compound & space group & functional & remark & formation energy per atom [eV atom⁻¹] \\
\hline
CsK2Rb2F5 & C2/m & GGA-PBEsol & - & -2.67 \\
Rb2NbSeBr5 & I4mm & GGA-PBEsol & - & -1.37 \\
HfMo3S6Te2 & P3m1 & vdW-DF3-opt2 & - & -0.90 \\
TlCdInI3Br3 & P1 & GGA-PBEsol & - & -0.84 \\
Zr2InZn & P4/mmm & r2SCAN meta-GGA & - & -0.35 \\
Al2SnO5 & Cmcm & LAK & doubtful: it includes the strain energy of another functional's geometry & -2.75 \\
K3TlF4 & Pm-3m & GGA-PBEsol & - & -2.44 \\
Ga4PN2Sb & P-4m2 & GGA-PBEsol & - & -0.07 \\
Mg2La2Li2Si3Ge & C2 & vdW-DF2 & - & -0.47 \\
RuNiGe2 & P4/mmm & MACE-MPA-0 (machine-learned potential) & - & -0.12 \\
Ti2VNi & P4/mmm & r2SCAN meta-GGA & - & -0.19 \\
AgSiAs & R3m & vdW-DF3-opt2 & - & 0.11 \\
NaGaGeS4 & I-4 & DFT-LDA & - & -0.77 \\
Cd2SnGeAs4 & I-4 & HSE06 hybrid DFT & - & -0.18 \\
CuAgZnSiS4 & I-4 & PET-OMAD-S (machine-learned potential) & - & -0.53 \\
Ti2W2CN & I-4m2 & GGA-PBEsol & - & -0.66 \\